{"formula": "In₄GaAlP₂As₄", "sg": "P1", "xc": "GGA-PBEsol", "formation energy per atom [eV/atom]": -0.25}
{"formula": "Ta3TiCN3", "sg": "Pm", "xc": "HSE", "remark": "doubtful: it includes the strain energy of another functional's geometry", "formation energy per atom [eV/atom]": -1.05}